Relaxed structures from a DFT study of Ge on Si's site at the Si core of the Frank partial of vacancy type in SiC (P63mc)

They can include metastable forms and reference structures, such as a clean host or a free molecule. Learned potentials proposed many of the starting structures, and made any amorphous part.

The defect in the perfect supercell (C384GeSi383, charge +2), relaxed in r2SCAN:
768
Lattice="15.992 -20.1532 0 15.992 20.1532 0 0 0 12.3107" pbc="T T T"
Ge 15.993 -20.147 0.001
C 15.992 -18.194 0
Si 17.777 -17.618 0.001
C 17.774 -15.729 0
Si 15.992 -15.111 -0.001
C 10.661 -13.227 0
C 15.992 -13.224 0
C 21.323 -13.227 0
Si 14.214 -12.593 -0.001
Si 19.546 -12.594 -0.001
C 8.884 -10.702 0
C 14.215 -10.7 0
C 19.546 -10.701 0
Si 10.662 -10.077 0.001
Si 15.993 -10.076 0.001
Si 21.323 -10.077 0.001
C 10.662 -8.189 0
C 15.992 -8.188 0
C 21.323 -8.189 0
Si 7.108 -7.558 0.001
Si 12.439 -7.557 0.001
Si 17.769 -7.557 0.001
Si 23.1 -7.558 0.001
C 7.109 -5.665 0
C 12.439 -5.663 0
C 17.769 -5.663 0
C 23.099 -5.664 0
Si 5.332 -5.041 -0.001
Si 10.662 -5.039 -0.001
C 5.332 -3.153 0
C 10.662 -3.151 0
C 15.992 -3.151 0
C 21.322 -3.151 0
C 26.652 -3.152 0
Si 3.555 -2.523 -0.001
Si 8.885 -2.52 -0.001
Si 14.215 -2.519 -0.001
Si 19.545 -2.519 -0.001
Si 24.875 -2.52 -0.001
C 3.554 -0.627 0
C 8.886 -0.626 0
C 14.216 -0.625 0
C 19.545 -0.626 0
C 24.874 -0.626 0
C 30.144 -0.647 0
Si 5.333 -0.002 0.001
Si 10.663 -0.001 0.001
Si 15.993 -0.001 0.001
Si 21.322 -0.001 0.001
Si 26.65 -0.001 0.001
C 5.331 1.887 0
C 10.662 1.887 0
C 15.992 1.887 0
C 21.322 1.887 0
C 26.653 1.887 0
Si 7.109 2.519 0.001
Si 12.439 2.519 0.001
Si 17.769 2.519 0.001
Si 23.099 2.519 0.001
Si 28.43 2.52 0.001
C 7.108 4.413 0
C 12.438 4.412 0
C 17.769 4.412 0
C 23.099 4.413 0
C 28.43 4.415 0
Si 5.331 5.038 -0.001
C 10.662 6.925 0
C 15.992 6.925 0
C 21.323 6.925 0
Si 8.884 7.557 -0.001
Si 14.215 7.556 -0.001
Si 19.546 7.556 -0.001
Si 24.876 7.557 -0.001
C 8.884 9.451 0
C 14.215 9.45 0
C 19.546 9.45 0
Si 10.662 10.075 0.001
Si 15.993 10.075 0.001
Si 21.323 10.075 0.001
C 10.661 11.963 0
C 15.992 11.962 0
C 21.323 11.962 0
Si 12.438 12.594 0.001
Si 17.769 12.594 0.001
C 12.437 14.487 0
C 17.769 14.489 0
Si 15.992 15.116 -0.001
C 15.992 17.01 0
Si 15.1 -17.618 1.546
C 15.101 -15.729 1.543
Si 13.324 -15.111 1.539
Si 18.659 -15.111 1.539
C 13.325 -13.224 1.539
C 18.659 -13.224 1.54
Si 11.549 -12.594 1.538
Si 16.881 -12.593 1.538
C 11.549 -10.701 1.539
C 16.881 -10.7 1.539
C 22.211 -10.702 1.539
Si 7.997 -10.078 1.54
Si 13.327 -10.076 1.54
Si 18.658 -10.076 1.54
C 7.997 -8.19 1.539
C 13.327 -8.189 1.539
C 18.657 -8.188 1.539
C 23.988 -8.19 1.539
Si 9.774 -7.558 1.54
Si 15.104 -7.557 1.54
Si 20.435 -7.557 1.54
Si 25.765 -7.559 1.54
C 9.774 -5.664 1.539
C 15.104 -5.663 1.538
C 20.434 -5.664 1.538
C 25.764 -5.665 1.538
Si 7.997 -5.04 1.538
Si 13.327 -5.039 1.538
Si 18.657 -5.039 1.538
Si 23.987 -5.039 1.538
C 2.671 -3.158 1.54
C 7.997 -3.152 1.539
C 13.327 -3.151 1.539
C 18.657 -3.151 1.539
C 23.987 -3.151 1.539
C 29.315 -3.158 1.542
Si 6.22 -2.52 1.538
Si 11.55 -2.519 1.538
Si 16.88 -2.519 1.538
Si 22.21 -2.519 1.538
Si 27.538 -2.521 1.539
C 6.221 -0.626 1.539
C 11.551 -0.626 1.539
C 16.881 -0.626 1.539
C 22.21 -0.626 1.539
C 27.531 -0.627 1.544
Si 2.679 -0.003 1.55
Si 7.998 -0.001 1.54
Si 13.328 -0.001 1.54
Si 18.657 -0.001 1.54
Si 23.986 -0.001 1.54
Si 29.304 -0.002 1.546
C 2.666 1.887 1.538
C 7.997 1.887 1.539
C 13.327 1.887 1.539
C 18.657 1.887 1.539
C 23.987 1.887 1.539
C 29.319 1.888 1.539
Si 4.444 2.519 1.54
Si 9.774 2.519 1.54
Si 15.104 2.519 1.54
Si 20.434 2.519 1.54
Si 25.765 2.519 1.54
C 4.443 4.413 1.539
C 9.773 4.413 1.538
C 15.104 4.412 1.538
C 20.434 4.412 1.538
C 25.765 4.413 1.538
Si 7.996 5.037 1.538
Si 13.326 5.037 1.538
Si 18.657 5.037 1.538
Si 23.987 5.037 1.538
C 7.996 6.925 1.539
C 13.327 6.925 1.539
C 18.657 6.925 1.539
C 23.988 6.925 1.539
Si 6.219 7.557 1.538
Si 11.55 7.557 1.538
Si 16.88 7.556 1.538
Si 22.211 7.557 1.538
C 11.55 9.45 1.539
C 16.881 9.45 1.539
C 22.212 9.45 1.539
Si 7.996 10.075 1.54
Si 13.327 10.075 1.54
Si 18.658 10.075 1.54
C 13.326 11.962 1.539
C 18.658 11.963 1.539
Si 15.104 12.594 1.539
Si 20.436 12.593 1.54
C 15.103 14.488 1.538
C 20.436 14.486 1.539
Si 13.325 15.11 1.539
Si 18.66 15.11 1.538
Si 16.887 17.623 1.547
C 0.921 -0.647 1.593
C 15.992 -18.266 3.077
Si 17.77 -17.633 3.079
C 17.769 -15.738 3.077
Si 15.992 -15.11 3.078
C 10.661 -13.227 3.078
C 15.993 -13.224 3.079
C 21.323 -13.227 3.078
Si 14.215 -12.594 3.077
Si 19.546 -12.594 3.078
C 8.885 -10.702 3.078
C 14.215 -10.7 3.078
C 19.546 -10.701 3.078
Si 10.662 -10.077 3.079
Si 15.993 -10.076 3.079
Si 21.323 -10.077 3.079
C 10.662 -8.189 3.078
C 15.992 -8.188 3.078
C 21.323 -8.189 3.078
Si 7.108 -7.558 3.079
Si 12.439 -7.557 3.079
Si 17.769 -7.557 3.079
Si 23.1 -7.558 3.079
C 7.109 -5.665 3.078
C 12.439 -5.664 3.077
C 17.769 -5.663 3.077
C 23.099 -5.664 3.077
Si 5.332 -5.041 3.077
Si 10.662 -5.039 3.076
Si 15.992 -5.039 3.076
Si 21.322 -5.039 3.076
Si 26.652 -5.041 3.077
C 5.333 -3.153 3.078
C 10.662 -3.151 3.078
C 15.992 -3.151 3.078
C 21.322 -3.151 3.078
C 26.651 -3.153 3.079
Si 3.557 -2.521 3.078
Si 8.885 -2.52 3.077
Si 14.215 -2.519 3.077
Si 19.545 -2.519 3.077
Si 24.874 -2.52 3.077
C 3.565 -0.627 3.084
C 8.886 -0.626 3.078
C 14.216 -0.625 3.078
C 19.545 -0.626 3.078
C 24.872 -0.626 3.079
C 30.207 -0.627 3.077
Si 0.003 -0.002 3.093
Si 5.338 -0.001 3.082
Si 10.663 -0.001 3.079
Si 15.992 -0.001 3.079
Si 21.322 -0.001 3.079
Si 26.648 -0.001 3.082
C 5.333 1.887 3.078
C 10.662 1.887 3.078
C 15.992 1.887 3.077
C 21.322 1.887 3.078
C 26.652 1.887 3.078
Si 7.109 2.519 3.079
Si 12.439 2.519 3.078
Si 17.769 2.519 3.078
Si 23.099 2.519 3.079
Si 28.429 2.519 3.079
C 7.109 4.413 3.078
C 12.438 4.412 3.077
C 17.769 4.412 3.077
C 23.099 4.413 3.077
C 28.429 4.414 3.078
Si 5.331 5.038 3.077
Si 10.661 5.037 3.076
Si 15.992 5.037 3.076
Si 21.322 5.037 3.076
Si 26.652 5.038 3.077
C 10.662 6.925 3.078
C 15.992 6.925 3.078
C 21.323 6.925 3.078
Si 8.884 7.557 3.077
Si 14.215 7.556 3.077
Si 19.546 7.557 3.077
Si 24.876 7.557 3.077
C 14.215 9.45 3.078
C 8.884 9.451 3.078
C 19.546 9.45 3.078
Si 10.662 10.075 3.079
Si 15.992 10.075 3.079
Si 21.323 10.075 3.079
C 10.661 11.962 3.078
C 15.992 11.962 3.078
C 21.323 11.963 3.078
Si 12.438 12.593 3.079
Si 17.77 12.594 3.079
C 12.437 14.486 3.079
C 17.769 14.487 3.078
Si 15.991 15.11 3.078
C 15.991 16.995 3.082
Si 14.214 17.631 3.077
Si 15.104 -17.634 4.618
C 15.104 -15.739 4.617
Si 13.326 -15.115 4.615
Si 18.658 -15.115 4.615
C 13.327 -13.227 4.617
C 18.658 -13.227 4.617
Si 11.55 -12.596 4.616
Si 16.881 -12.594 4.616
C 11.55 -10.702 4.617
C 16.881 -10.7 4.617
C 22.211 -10.702 4.617
Si 7.997 -10.078 4.618
Si 13.327 -10.077 4.618
Si 18.658 -10.076 4.618
C 7.997 -8.19 4.617
C 13.327 -8.189 4.617
C 18.657 -8.189 4.617
C 23.988 -8.19 4.616
Si 9.774 -7.558 4.617
Si 15.104 -7.557 4.617
Si 20.434 -7.557 4.617
Si 25.765 -7.559 4.617
C 9.774 -5.664 4.616
C 15.104 -5.663 4.616
C 20.434 -5.664 4.616
C 25.764 -5.665 4.616
Si 7.997 -5.04 4.615
Si 13.327 -5.039 4.615
Si 18.657 -5.039 4.615
Si 23.987 -5.04 4.615
C 2.666 -3.152 4.617
C 7.998 -3.152 4.617
C 13.327 -3.151 4.617
C 18.657 -3.151 4.616
C 23.987 -3.152 4.617
C 29.318 -3.153 4.617
Si 6.221 -2.52 4.616
Si 11.55 -2.519 4.615
Si 16.88 -2.519 4.615
Si 22.21 -2.52 4.616
Si 27.541 -2.521 4.616
C 0.89 -0.627 4.625
C 6.224 -0.626 4.619
C 11.551 -0.626 4.617
C 16.88 -0.626 4.617
C 22.209 -0.626 4.617
C 27.541 -0.626 4.617
Si 2.668 -0.002 4.619
Si 8 -0.001 4.619
Si 13.328 -0.001 4.617
Si 18.657 -0.001 4.618
Si 23.986 -0.001 4.619
Si 29.318 -0.002 4.618
C 2.666 1.887 4.616
C 7.997 1.887 4.617
C 13.327 1.887 4.616
C 18.657 1.887 4.616
C 23.987 1.887 4.617
C 29.318 1.887 4.616
Si 4.444 2.519 4.618
Si 9.774 2.519 4.617
Si 15.104 2.519 4.617
Si 20.434 2.519 4.617
Si 25.764 2.519 4.618
C 4.443 4.413 4.616
C 9.774 4.413 4.616
C 15.104 4.412 4.616
C 20.434 4.412 4.616
C 25.764 4.413 4.616
Si 7.996 5.037 4.615
Si 13.327 5.037 4.615
Si 18.657 5.037 4.615
Si 23.987 5.037 4.615
C 7.996 6.925 4.617
C 13.327 6.925 4.617
C 18.657 6.925 4.617
C 23.988 6.925 4.617
Si 6.219 7.557 4.616
Si 11.55 7.556 4.616
Si 16.88 7.556 4.615
Si 22.211 7.557 4.616
C 16.881 9.45 4.617
C 11.55 9.45 4.617
C 22.212 9.45 4.617
Si 7.997 10.075 4.618
Si 13.327 10.074 4.618
Si 18.658 10.075 4.618
C 13.326 11.962 4.617
C 18.658 11.962 4.617
Si 15.103 12.593 4.618
Si 20.435 12.594 4.617
C 15.102 14.486 4.617
C 20.435 14.489 4.616
Si 13.325 15.112 4.616
Si 18.657 15.113 4.615
Si 16.88 17.632 4.617
C 15.992 -18.266 6.156
Si 17.77 -17.634 6.156
C 17.769 -15.74 6.155
Si 15.992 -15.115 6.154
C 10.661 -13.228 6.155
C 15.993 -13.227 6.155
C 21.323 -13.228 6.155
Si 14.215 -12.595 6.154
Si 19.546 -12.595 6.154
C 8.885 -10.702 6.156
C 14.215 -10.701 6.156
C 19.546 -10.701 6.156
Si 10.662 -10.077 6.157
Si 15.993 -10.076 6.157
Si 21.323 -10.077 6.156
C 10.662 -8.19 6.155
C 15.992 -8.188 6.155
C 21.323 -8.189 6.155
Si 7.108 -7.558 6.156
Si 12.439 -7.557 6.156
Si 17.769 -7.557 6.156
Si 23.1 -7.558 6.156
C 7.108 -5.664 6.155
C 12.439 -5.664 6.155
C 17.769 -5.663 6.155
C 23.099 -5.664 6.155
Si 5.331 -5.04 6.154
Si 10.662 -5.039 6.154
Si 15.992 -5.039 6.154
Si 21.322 -5.039 6.154
Si 26.652 -5.04 6.154
C 5.332 -3.152 6.155
C 10.663 -3.151 6.155
C 15.992 -3.151 6.155
C 21.322 -3.151 6.155
C 26.652 -3.152 6.155
Si 3.555 -2.52 6.154
Si 8.886 -2.52 6.154
Si 14.215 -2.519 6.154
Si 19.545 -2.519 6.154
Si 24.875 -2.52 6.154
C 3.557 -0.626 6.156
C 8.888 -0.626 6.156
C 14.216 -0.625 6.156
C 19.545 -0.626 6.155
C 24.875 -0.626 6.155
C 30.207 -0.626 6.155
Si 0.001 -0.001 6.157
Si 5.334 -0.001 6.157
Si 10.664 -0.001 6.157
Si 15.992 -0.001 6.156
Si 21.321 -0.001 6.156
Si 26.653 -0.001 6.156
C 5.332 1.887 6.155
C 10.662 1.887 6.155
C 15.992 1.887 6.155
C 21.322 1.887 6.155
C 26.653 1.887 6.155
Si 7.109 2.519 6.156
Si 12.439 2.519 6.156
Si 17.769 2.519 6.156
Si 23.099 2.519 6.156
Si 28.43 2.519 6.156
C 7.108 4.413 6.155
C 12.439 4.412 6.155
C 17.769 4.412 6.155
C 23.099 4.413 6.155
C 28.43 4.413 6.155
Si 5.331 5.037 6.154
Si 10.662 5.037 6.154
Si 15.992 5.037 6.154
Si 21.322 5.037 6.154
Si 26.653 5.038 6.154
C 10.662 6.925 6.155
C 15.992 6.925 6.155
C 21.323 6.925 6.155
Si 8.884 7.557 6.154
Si 14.215 7.556 6.154
Si 19.546 7.557 6.154
Si 24.876 7.557 6.154
C 14.215 9.45 6.156
C 8.885 9.451 6.156
C 19.546 9.45 6.156
Si 10.662 10.075 6.156
Si 15.993 10.074 6.156
Si 21.323 10.075 6.156
C 10.661 11.963 6.155
C 15.992 11.962 6.155
C 21.323 11.963 6.155
Si 12.438 12.594 6.156
Si 17.769 12.594 6.156
C 12.437 14.488 6.155
C 17.769 14.488 6.155
Si 15.991 15.111 6.154
C 15.991 16.999 6.155
Si 14.214 17.632 6.154
Si 15.103 -17.633 7.695
C 15.103 -15.739 7.694
Si 13.326 -15.115 7.693
Si 18.658 -15.115 7.693
C 13.327 -13.227 7.694
C 18.658 -13.227 7.694
Si 11.549 -12.596 7.693
Si 16.881 -12.594 7.693
C 11.55 -10.702 7.695
C 16.881 -10.7 7.694
C 22.211 -10.702 7.694
Si 7.997 -10.078 7.695
Si 13.327 -10.077 7.695
Si 18.658 -10.076 7.695
C 7.997 -8.19 7.694
C 13.327 -8.189 7.694
C 18.657 -8.189 7.694
C 23.988 -8.19 7.694
Si 9.774 -7.558 7.695
Si 15.104 -7.557 7.695
Si 20.434 -7.557 7.695
Si 25.765 -7.559 7.695
C 9.774 -5.664 7.694
C 15.104 -5.663 7.694
C 20.434 -5.664 7.694
C 25.764 -5.665 7.693
Si 7.997 -5.04 7.693
Si 13.327 -5.039 7.693
Si 18.657 -5.039 7.693
Si 23.987 -5.04 7.693
C 2.666 -3.152 7.694
C 7.998 -3.152 7.694
C 13.327 -3.151 7.694
C 18.657 -3.151 7.694
C 23.987 -3.152 7.694
C 29.318 -3.153 7.694
Si 6.221 -2.52 7.693
Si 11.55 -2.519 7.693
Si 16.88 -2.519 7.693
Si 22.21 -2.52 7.693
Si 27.541 -2.521 7.693
C 0.89 -0.627 7.687
C 6.224 -0.626 7.693
C 11.551 -0.626 7.695
C 16.88 -0.626 7.694
C 22.209 -0.626 7.694
C 27.54 -0.626 7.694
Si 2.668 -0.001 7.694
Si 8 -0.001 7.695
Si 13.328 -0.001 7.695
Si 18.657 -0.001 7.695
Si 23.986 -0.001 7.694
Si 29.318 -0.002 7.695
C 2.666 1.887 7.694
C 7.997 1.887 7.694
C 13.327 1.887 7.694
C 18.657 1.887 7.694
C 23.987 1.887 7.694
C 29.318 1.887 7.694
Si 4.444 2.519 7.695
Si 9.774 2.519 7.695
Si 15.104 2.519 7.695
Si 20.434 2.519 7.695
Si 25.764 2.519 7.695
C 4.443 4.413 7.694
C 9.774 4.413 7.694
C 15.104 4.412 7.694
C 20.434 4.412 7.694
C 25.764 4.413 7.693
Si 7.996 5.037 7.693
Si 13.327 5.037 7.693
Si 18.657 5.037 7.693
Si 23.987 5.037 7.693
C 7.996 6.925 7.694
C 13.327 6.925 7.694
C 18.657 6.925 7.694
C 23.988 6.925 7.694
Si 6.219 7.557 7.693
Si 11.55 7.556 7.693
Si 16.88 7.556 7.693
Si 22.211 7.557 7.693
C 16.881 9.45 7.695
C 11.55 9.45 7.694
C 22.212 9.45 7.694
Si 7.996 10.075 7.695
Si 13.327 10.074 7.695
Si 18.658 10.075 7.695
C 13.326 11.961 7.694
C 18.658 11.962 7.694
Si 15.103 12.593 7.695
Si 20.435 12.595 7.695
C 15.102 14.486 7.693
C 20.435 14.489 7.694
Si 13.325 15.112 7.692
Si 18.657 15.113 7.693
Si 16.88 17.631 7.692
C 15.992 -18.265 9.233
Si 17.77 -17.633 9.234
C 17.769 -15.738 9.233
Si 15.992 -15.111 9.23
C 10.661 -13.227 9.233
C 15.993 -13.224 9.232
C 21.323 -13.227 9.233
Si 14.215 -12.594 9.232
Si 19.546 -12.594 9.231
C 8.885 -10.702 9.233
C 14.215 -10.7 9.233
C 19.546 -10.701 9.233
Si 10.662 -10.077 9.234
Si 15.993 -10.076 9.234
Si 21.323 -10.077 9.234
C 10.662 -8.189 9.233
C 15.992 -8.188 9.233
C 21.323 -8.189 9.233
Si 7.108 -7.558 9.234
Si 12.439 -7.557 9.234
Si 17.769 -7.557 9.234
Si 23.1 -7.558 9.234
C 7.109 -5.665 9.232
C 12.439 -5.664 9.233
C 17.769 -5.663 9.233
C 23.099 -5.664 9.232
Si 5.332 -5.041 9.232
Si 10.662 -5.039 9.232
Si 15.992 -5.039 9.232
Si 21.322 -5.039 9.232
Si 26.652 -5.041 9.231
C 5.333 -3.153 9.233
C 10.662 -3.151 9.233
C 15.992 -3.151 9.233
C 21.322 -3.151 9.233
C 26.651 -3.153 9.232
Si 3.557 -2.521 9.231
Si 8.885 -2.52 9.232
Si 14.215 -2.519 9.232
Si 19.545 -2.519 9.232
Si 24.874 -2.52 9.231
C 3.564 -0.627 9.228
C 8.886 -0.626 9.233
C 14.216 -0.625 9.233
C 19.545 -0.626 9.233
C 24.872 -0.626 9.231
C 30.207 -0.627 9.234
Si 0.002 -0.002 9.221
Si 5.338 -0.001 9.232
Si 10.663 -0.001 9.234
Si 15.993 -0.001 9.234
Si 21.322 -0.001 9.234
Si 26.648 -0.001 9.231
C 5.332 1.887 9.233
C 10.662 1.887 9.233
C 15.992 1.887 9.233
C 21.322 1.887 9.233
C 26.652 1.887 9.232
Si 7.109 2.519 9.234
Si 12.439 2.519 9.234
Si 17.769 2.519 9.234
Si 23.099 2.519 9.234
Si 28.429 2.519 9.233
C 7.108 4.413 9.232
C 12.438 4.412 9.233
C 17.769 4.412 9.233
C 23.099 4.413 9.233
C 28.429 4.414 9.232
Si 5.331 5.038 9.231
Si 10.661 5.037 9.232
Si 15.992 5.037 9.232
Si 21.322 5.037 9.232
Si 26.652 5.038 9.232
C 10.662 6.925 9.233
C 15.992 6.925 9.233
C 21.323 6.925 9.233
Si 8.884 7.557 9.232
Si 14.215 7.556 9.232
Si 19.546 7.557 9.232
Si 24.876 7.557 9.232
C 14.215 9.45 9.233
C 8.884 9.451 9.233
C 19.546 9.45 9.233
Si 10.662 10.075 9.234
Si 15.992 10.075 9.234
Si 21.323 10.075 9.234
C 10.661 11.962 9.233
C 15.992 11.962 9.233
C 21.323 11.963 9.233
Si 12.438 12.593 9.233
Si 17.77 12.594 9.234
C 12.437 14.486 9.231
C 17.769 14.487 9.232
Si 15.991 15.11 9.23
C 15.991 16.995 9.229
Si 14.214 17.63 9.232
C 0.921 -0.647 10.718
Si 15.1 -17.618 10.766
C 15.101 -15.729 10.767
Si 13.324 -15.111 10.77
Si 18.659 -15.111 10.77
C 13.325 -13.224 10.772
C 18.659 -13.224 10.771
Si 11.549 -12.594 10.771
Si 16.881 -12.593 10.771
C 11.549 -10.701 10.772
C 16.881 -10.7 10.772
C 22.211 -10.702 10.772
Si 7.997 -10.078 10.773
Si 13.327 -10.076 10.773
Si 18.658 -10.076 10.773
C 7.997 -8.19 10.772
C 13.327 -8.189 10.772
C 18.657 -8.188 10.772
C 23.988 -8.19 10.772
Si 9.774 -7.558 10.773
Si 15.104 -7.557 10.773
Si 20.435 -7.557 10.773
Si 25.765 -7.559 10.773
C 9.774 -5.664 10.771
C 15.104 -5.663 10.771
C 20.434 -5.664 10.771
C 25.764 -5.665 10.771
Si 7.997 -5.04 10.771
Si 13.327 -5.039 10.771
Si 18.657 -5.039 10.771
Si 23.987 -5.039 10.77
C 2.67 -3.158 10.771
C 7.997 -3.152 10.772
C 13.327 -3.151 10.772
C 18.657 -3.151 10.772
C 23.987 -3.151 10.772
C 29.315 -3.158 10.769
Si 6.22 -2.52 10.771
Si 11.55 -2.519 10.771
Si 16.88 -2.519 10.771
Si 22.21 -2.519 10.771
Si 27.538 -2.521 10.769
C 6.221 -0.626 10.772
C 11.551 -0.626 10.772
C 16.881 -0.626 10.772
C 22.21 -0.626 10.772
C 27.531 -0.627 10.767
Si 2.679 -0.002 10.764
Si 7.998 -0.001 10.773
Si 13.328 -0.001 10.773
Si 18.657 -0.001 10.773
Si 23.986 -0.001 10.773
Si 29.304 -0.002 10.767
C 2.666 1.888 10.772
C 7.997 1.887 10.772
C 13.327 1.887 10.772
C 18.657 1.887 10.772
C 23.987 1.887 10.771
C 29.319 1.888 10.772
Si 4.444 2.519 10.773
Si 9.774 2.519 10.773
Si 15.104 2.519 10.773
Si 20.434 2.519 10.773
Si 25.765 2.519 10.773
C 4.443 4.414 10.771
C 9.773 4.413 10.771
C 15.104 4.412 10.771
C 20.434 4.412 10.771
C 25.765 4.413 10.771
Si 7.996 5.037 10.771
Si 13.326 5.037 10.771
Si 18.657 5.037 10.771
Si 23.987 5.037 10.771
C 7.996 6.925 10.772
C 13.327 6.925 10.772
C 18.657 6.925 10.772
C 23.988 6.925 10.772
Si 6.219 7.557 10.771
Si 11.55 7.556 10.771
Si 16.88 7.556 10.771
Si 22.211 7.557 10.771
C 11.55 9.45 10.772
C 16.881 9.45 10.772
C 22.212 9.45 10.772
Si 7.996 10.075 10.773
Si 13.327 10.075 10.773
Si 18.658 10.075 10.773
C 13.327 11.963 10.771
C 18.658 11.963 10.772
Si 15.104 12.594 10.773
Si 20.436 12.594 10.773
C 15.103 14.489 10.772
C 20.436 14.487 10.771
Si 13.324 15.11 10.769
Si 18.66 15.11 10.77
Si 16.886 17.622 10.762
Si 15.992 -5.039 12.309
Si 21.322 -5.039 12.309
Si 26.652 -5.04 12.309
Si 10.661 5.037 12.309
Si 15.992 5.037 12.309
Si 21.322 5.037 12.309
Si 26.653 5.038 12.309
Si 14.203 17.623 12.309
